Calculated properties

Within r2SCAN+rVV10, wurtzite AlN with Sc on 16.7% of the cation sites ((0001) film at 0% biaxial strain, one quasi-random Al40Sc8N48 cell) is found to have an effective coordination of Al atoms of 4.0, an average first-shell bond length of Al of 1.898 Å, an effective coordination of Sc atoms of 4.0, an average first-shell bond length of Sc of 2.064 Å, an effective coordination of N atoms of 3.9 and an average first-shell bond length of N of 1.915 Å.
the polar Pca2₁ phase of Hf0.5Zr0.5O2 with 6.25 cat.% Al and compensating vacancies on 1.56% of O sites (coherent with the (111) plane of the polar phase at 0% biaxial strain, in its own most stable orientation, one SQS supercell (Hf15Zr15Al2O63)) was studied in r2SCAN+rVV10, where its effective coordination of Al atoms equals 5.0, its average first-shell bond length of Al equals 1.898 Å, its effective coordination of Hf atoms equals 6.6, its average first-shell bond length of Hf equals 2.126 Å, its effective coordination of Zr atoms equals 6.5 and its average first-shell bond length of Zr equals 2.134 Å.
Within r2SCAN+rVV10, wz-Al0.75Sc0.25N:Mg,Hf with 2.08% Mg and 2.08% Hf as percentages of all cation sites (0 GPa, Al34Sc12HfMgN48 quasirandom supercell, single configuration) is found to have an effective coordination of Al atoms of 4.0, an average first-shell bond length of Al of 1.902 Å, an effective coordination of Sc atoms of 4.0, an average first-shell bond length of Sc of 2.076 Å, an effective coordination of Mg atoms of 4.0 and an average first-shell bond length of Mg of 2.052 Å.
Within r2SCAN+rVV10, B-doped wurtzite AlN with B on 8.33% of cation sites, confined to alternate (0001) planes (unstrained Al44B4N48 supercell) is found to have an effective coordination of Al atoms of 4.0, an average first-shell bond length of Al of 1.883 Å, an effective coordination of B atoms of 3.9, an average first-shell bond length of B of 1.657 Å, an effective coordination of N atoms of 3.8 and an average first-shell bond length of N of 1.850 Å.
P42/nmc HfO2 containing 12.5 cation% Al, 6.25 cation% Si and compensating vacancies on 3.12% of O sites (0 GPa, Hf26Al4Si2O62 quasirandom supercell, single configuration) was studied in r2SCAN+rVV10 (remark: the tetragonal cell is distorted, and is tetragonal only on average), where its effective coordination of Al atoms equals 4.6, its average first-shell bond length of Al equals 1.844 Å, its effective coordination of Hf atoms equals 6.3, its average first-shell bond length of Hf equals 2.114 Å, its effective coordination of Si atoms equals 4.0 and its average first-shell bond length of Si equals 1.657 Å.
Within r2SCAN+rVV10, wurtzite AlN with Sb on 25% of the cation sites (stress-free, one quasi-random Al36Sb12N48 cell) is found to have an effective coordination of Al atoms of 4.0, an average first-shell bond length of Al of 1.914 Å, an effective coordination of Sb atoms of 3.2, an average first-shell bond length of Sb of 2.131 Å, an effective coordination of N atoms of 3.6 and an average first-shell bond length of N of 1.939 Å.
tetragonal (P42/nmc) HfO2 with Al on 6.25% of the cation sites, Ce on 3.12% of the cation sites and compensating vacancies on 1.56% of the O sites (stress-free, one quasi-random Hf29Al2CeO63 cell) was studied in r2SCAN+rVV10 (remark: the tetragonal cell is distorted, and is tetragonal only on average), where its effective coordination of Al atoms equals 4.0, its average first-shell bond length of Al equals 1.790 Å, its effective coordination of Hf atoms equals 6.5, its average first-shell bond length of Hf equals 2.126 Å, its effective coordination of Ce atoms equals 7.1 and its average first-shell bond length of Ce equals 2.286 Å.
Within r2SCAN+rVV10, wurtzite AlN with Mg on 16.7% of the cation sites and Si on 16.7% of the cation sites ((0001) film at -3% biaxial strain, one quasi-random Al32Mg8Si8N48 cell) is found to have an effective coordination of Al atoms of 3.9, an average first-shell bond length of Al of 1.857 Å, an effective coordination of Mg atoms of 3.9, an average first-shell bond length of Mg of 1.993 Å, an effective coordination of Si atoms of 3.9 and an average first-shell bond length of Si of 1.749 Å.
zinc blende AlN with Sc on 8.33% of the cation sites (stress-free, one quasi-random Al44Sc4N48 cell) was studied in r2SCAN+rVV10, where its effective coordination of Al atoms equals 4.0, its average first-shell bond length of Al equals 1.896 Å, its effective coordination of Sc atoms equals 4.0, its average first-shell bond length of Sc equals 2.052 Å, its effective coordination of N atoms equals 3.9 and its average first-shell bond length of N equals 1.904 Å.
Within r2SCAN+rVV10, wurtzite AlN with La on 16.7% of the cation sites (stress-free, one quasi-random Al40La8N48 cell) is found to have an effective coordination of Al atoms of 3.9, an average first-shell bond length of Al of 1.915 Å, an effective coordination of La atoms of 4.1, an average first-shell bond length of La of 2.339 Å, an effective coordination of N atoms of 3.5 and an average first-shell bond length of N of 1.924 Å.
Within r2SCAN+rVV10, wz-AlN:B,Gd with 16.7% B and 16.7% Gd as percentages of all cation sites (0 GPa, Al32B8Gd8N48 quasirandom supercell, single configuration) is found to have an effective coordination of Al atoms of 3.9, an average first-shell bond length of Al of 1.898 Å, an effective coordination of B atoms of 3.0, an average first-shell bond length of B of 1.515 Å, an effective coordination of Gd atoms of 4.3 and an average first-shell bond length of Gd of 2.272 Å.
Within r2SCAN+rVV10, Cr-substituted AlN in the rocksalt structure (Cr cation-site fraction 16.7%) (0 GPa, Al40Cr8N48 quasirandom supercell, single configuration) (remark: an electronic state is unsure) is found to have an effective coordination of Al atoms of 6.0, an average first-shell bond length of Al of 2.024 Å, an effective coordination of Cr atoms of 6.0, an average first-shell bond length of Cr of 2.057 Å, an effective coordination of N atoms of 6.0 and an average first-shell bond length of N of 2.029 Å.
rock salt-type AlN:Zn,Ta (16.7% Zn, 8.33% Ta, relative to all cations) (0 GPa, Al36Zn8Ta4N48 quasirandom supercell, single configuration) was studied in r2SCAN+rVV10, where its effective coordination of Al atoms equals 5.8, its average first-shell bond length of Al equals 2.034 Å, its effective coordination of Ta atoms equals 5.7, its average first-shell bond length of Ta equals 2.066 Å, its effective coordination of Zn atoms equals 5.7 and its average first-shell bond length of Zn equals 2.140 Å.
zinc blende Al0.83Sc0.17N with compensating cation and N vacancies on 4.17% and 4.17% of their respective sites (0 GPa, Al38Sc8N46 quasirandom supercell, single configuration) was studied in r2SCAN+rVV10, where its effective coordination of Al atoms equals 3.9, its average first-shell bond length of Al equals 1.887 Å, its effective coordination of Sc atoms equals 3.8, its average first-shell bond length of Sc equals 2.078 Å, its effective coordination of N atoms equals 3.7 and its average first-shell bond length of N equals 1.905 Å.
antipolar orthorhombic (Pbca) HfO2 doped with 6.25 cat.% Al, charge-compensated by oxygen vacancies on 1.56% of the O sites (coherent with the (001) plane of the polar phase at +3% biaxial strain, in its own most stable orientation, one SQS supercell (Hf30Al2O63)) was studied in r2SCAN+rVV10, where its effective coordination of Al atoms equals 4.8, its average first-shell bond length of Al equals 1.921 Å, its effective coordination of Hf atoms equals 6.6, its average first-shell bond length of Hf equals 2.146 Å, its effective coordination of O atoms equals 3.3 and its average first-shell bond length of O equals 2.129 Å.
Within r2SCAN+rVV10, wurtzite AlN doped with 33.3% La on the cation sites (0 GPa, Al32La16N48 quasirandom supercell, single configuration) is found to have an effective coordination of Al atoms of 3.9, an average first-shell bond length of Al of 1.930 Å, an effective coordination of La atoms of 4.0, an average first-shell bond length of La of 2.372 Å, an effective coordination of N atoms of 3.0 and an average first-shell bond length of N of 1.955 Å.
Within r2SCAN+rVV10, aluminum-doped zinc blende Ga0.75Sc0.25N, 33.3 at.% on the cation sublattice (0 GPa, Ga20Al16Sc12N48 quasirandom supercell, single configuration) is found to have an effective coordination of Al atoms of 4.0, an average first-shell bond length of Al of 1.904 Å, an effective coordination of Sc atoms of 4.0, an average first-shell bond length of Sc of 2.068 Å, an effective coordination of Ga atoms of 4.0 and an average first-shell bond length of Ga of 1.960 Å.
Within r2SCAN+rVV10, AlN with 33.3% cation-site In doping in the layered-hexagonal (h-BN-type) phase, layers held planar (epitaxial constraint: wurtzite-phase (0001), biaxial strain +3%, single quasirandom configuration, Al32In16N48) is found to have an effective coordination of Al atoms of 3.7, an average first-shell bond length of Al of 1.893 Å, an effective coordination of In atoms of 4.1, an average first-shell bond length of In of 2.115 Å, an effective coordination of N atoms of 3.5 and an average first-shell bond length of N of 1.940 Å.
wurtzite-type AlN with yttrium on 16.7% of the cation sites, filling adjoining basal planes sequentially (unstrained Al40Y8N48 supercell) was studied in r2SCAN+rVV10, where its effective coordination of Al atoms equals 4.0, its average first-shell bond length of Al equals 1.915 Å, its effective coordination of Y atoms equals 3.9, its average first-shell bond length of Y equals 2.148 Å, its effective coordination of N atoms equals 3.8 and its average first-shell bond length of N equals 1.934 Å.
wurtzite AlN doped with 16.7% Gd on the cation sites ((0001) film, +2% biaxial strain, one Al40Gd8N48 SQS) was studied in r2SCAN+rVV10, where its effective coordination of Al atoms equals 3.9, its average first-shell bond length of Al equals 1.926 Å, its effective coordination of Gd atoms equals 4.1, its average first-shell bond length of Gd equals 2.261 Å, its effective coordination of N atoms equals 3.6 and its average first-shell bond length of N equals 1.942 Å.
Pca21-phase HfO2 doped with 3.12% Al and 3.12% Sc (cation-site basis) and containing 1.56% compensating O vacancies (O-site basis) (0 GPa, Hf30AlScO63 quasirandom supercell, single configuration) was studied in r2SCAN+rVV10, where its effective coordination of Al atoms equals 4.7, its average first-shell bond length of Al equals 1.888 Å, its effective coordination of Hf atoms equals 6.6, its average first-shell bond length of Hf equals 2.125 Å, its effective coordination of Sc atoms equals 6.7 and its average first-shell bond length of Sc equals 2.149 Å.
Within r2SCAN+rVV10, zinc blende Al0.67Sc0.33N with B on 4.17% of the cation sites (stress-free, one quasi-random Al30Sc16B2N48 cell) is found to have an effective coordination of Al atoms of 4.0, an average first-shell bond length of Al of 1.908 Å, an effective coordination of Sc atoms of 4.0, an average first-shell bond length of Sc of 2.070 Å, an effective coordination of B atoms of 3.9 and an average first-shell bond length of B of 1.673 Å.
the polar Pca2₁ phase of ZrO2 with 6.25 cat.% Al and compensating vacancies on 1.56% of O sites ((001) film, +2% biaxial strain, one Zr30Al2O63 SQS) was studied in r2SCAN+rVV10 (remark: the polar phase is strongly distorted), where its effective coordination of Al atoms equals 4.8, its average first-shell bond length of Al equals 1.891 Å, its effective coordination of Zr atoms equals 6.3, its average first-shell bond length of Zr equals 2.143 Å, its effective coordination of O atoms equals 3.1 and its average first-shell bond length of O equals 2.123 Å.
wurtzite AlN doped with 8.33% Lu on the cation sites ((0001) film, +1% biaxial strain, one Al44Lu4N48 SQS) was studied in r2SCAN+rVV10, where its effective coordination of Al atoms equals 4.0, its average first-shell bond length of Al equals 1.906 Å, its effective coordination of Lu atoms equals 4.0, its average first-shell bond length of Lu equals 2.149 Å, its effective coordination of N atoms equals 3.9 and its average first-shell bond length of N equals 1.914 Å.